Computed values

With DFT-r2SCAN, we obtain for an Ag substitutional on In (AgIn) in ordered In0.25Al0.75P [P-43m, No. 215] (chemically ordered alloy) (remark: this charge state isn't settled) a distance from the Ag atom to its nearest neighbour, P (charge +1) of 2.49 Å, a displacement of the Ag atom from the lattice site (charge +1) of 0.01 Å, a distance from the Ag atom to its nearest neighbour, P (charge 0) of 2.45 Å and a displacement of the Ag atom from the lattice site (charge 0) of 0.08 Å.
With DFT-r2SCAN, we obtain for an Ag substitutional on Al (AgAl) in B3 AlP (remark: this charge state isn't settled) a distance from the Ag atom to its nearest neighbour, P (charge 0) of 2.44 Å and a displacement of the Ag atom from the lattice site (charge 0) of 0.08 Å.